DFT results

monoclinic Co₂LiO₄ [P2/m, No. 10] by r2SCAN+U -> K_0 105 GPa
tetragonal PbRu₄Sc₅ [P4/mmm, No. 123], Mössbauer signal from 99Ru nuclei by r2SCAN -> mean isomer shift δ with respect to metallic ruthenium -0.12 mm/s
orthorhombic NpO₄Zn [Cmmm, No. 65] by r2SCAN -> average volume per atom 12.3 Å³ per atom
orthorhombic B₇IrSc₃ [Cmcm, No. 63] by r2SCAN -> electron occupation of the 3d subshell per scandium atom 1.9, band center ε_3d − E_F of occupied Sc states -2.99 eV, electron occupation of the 5d subshell per iridium atom 7.5, band center ε_5d − E_F of occupied Ir states -5.16 eV, electron occupation of the 2p subshell per boron atom 2.6, band center ε_2p − E_F of occupied B states -4.93 eV